bare TiN(100), bis(ethylcyclopentadienyl)ruthenium adsorbed on a full inhibitor layer of 3-hexyne (bound by hexyne → C6H9* + ½ H2; 2.8 per nm²), 1.78 nm² cell by r2SCAN+rVV10 (remark: not checked against measurements; its electronic state is in doubt) → molecular adsorption energy (negative if bound) -0.76 eV